compound, space group, case, method, result
(010)-oriented BiO₈SbSc₂ surface, Cmmm, film 10.4 angstroms in thickness, hybrid DFT (HSE06), calculated E_gap 2.07 eV
NaCl-type sodium hydride, -, "neutral vacancy on the hydrogen sublattice, supercell size: 54 atoms", DFT (PBEsol), total spin magnetic moment of the cell 1 Bohr magnetons; largest local spin magnetic moment μ_spin 0.020 Bohr magnetons